Simulation summary

Calculations on the (010) surface of Ga4P2AsSb in Cm (6.0 Å film) with PET-OMat-S (machine-learned potential) yield a surface energy σ of 0.58 J/m².

Calculations on a (1 1 0)-oriented surface of iridium dioxide in P4_2/mnm, #136 (slab thickness = 6.4 Å) with DFT-r2SCAN yield a surface energy σ of 1.74 J/m².